{"formula": "orthorhombic Pd2GeSi", "sg": "Pmc2_1, no. 26", "xc": "r²SCAN", "density of states within about 0.4 eV of the Fermi level [states/eV per atom]": 0.254}
{"formula": "monoclinic TaTiNb2Re4", "sg": "P2/m, no. 10", "case": "1 + 1 superlattice", "xc": "GGA-PBE", "density of states within about 0.4 eV of the Fermi level [states/eV per atom]": 0.561}
{"formula": "tetragonal SrPdPt", "sg": "P-4m2, no. 115", "case": "2 + 2 superlattice", "xc": "r²SCAN", "density of states within about 0.4 eV of the Fermi level [states/eV per atom]": 0.480}
{"formula": "tetragonal SrCaFe2O4", "sg": "P4/mmm, no. 123", "case": "1 + 1 superlattice", "xc": "revPBE", "density of states within about 0.4 eV of the Fermi level [states/eV per atom]": 0.440, "spin polarisation near the Fermi level [%]": -58.09, "largest spin moment on one atom [μB]": 2.721}
{"formula": "monoclinic TaNbW2Ge2Si6", "sg": "Pc, no. 7", "case": "2 + 2 superlattice", "xc": "GGA-PBEsol", "density of states within about 0.4 eV of the Fermi level [states/eV per atom]": 0.254}
{"formula": "orthorhombic SrCa", "sg": "Pmmm, no. 47", "case": "3 + 3 superlattice", "xc": "GGA-PBE", "density of states within about 0.4 eV of the Fermi level [states/eV per atom]": 1.208}
{"formula": "hexagonal LaAg2", "sg": "P6/mmm, no. 191", "xc": "r²SCAN", "density of states within about 0.4 eV of the Fermi level [states/eV per atom]": 0.748, "shear modulus (Hill average) [GPa]": 16.34, "Young's modulus (Hill average) [GPa]": 44.83, "elastic constant C11 [GPa]": 105.0, "elastic constant C12 [GPa]": 76.33, "elastic constant C13 [GPa]": 45.66}
{"formula": "hexagonal Ti4P2IBr", "sg": "P-6m2, no. 187", "case": "2 + 2 superlattice", "xc": "GGA-PBE", "density of states within about 0.4 eV of the Fermi level [states/eV per atom]": 0.619}
{"formula": "trigonal YScIn", "sg": "P3m1, no. 156", "case": "2 + 2 superlattice", "xc": "AM05", "remark": "doubtful", "density of states within about 0.4 eV of the Fermi level [states/eV per atom]": 1.119}
{"formula": "hexagonal FeNiSeTe", "sg": "P-6m2, no. 187", "case": "4 + 4 superlattice", "xc": "GGA-PBE", "density of states within about 0.4 eV of the Fermi level [states/eV per atom]": 0.945, "spin polarisation near the Fermi level [%]": -30.59, "largest spin moment on one atom [μB]": 2.432}
{"formula": "tetragonal Hf2CN", "sg": "P4/mmm, no. 123", "case": "1 + 1 superlattice", "xc": "GGA-PBE", "density of states within about 0.4 eV of the Fermi level [states/eV per atom]": 0.225}
{"formula": "trigonal Ti4AlGaC2", "sg": "P-3m1, no. 164", "case": "2 + 2 superlattice", "xc": "GGA-PBE", "density of states within about 0.4 eV of the Fermi level [states/eV per atom]": 0.385}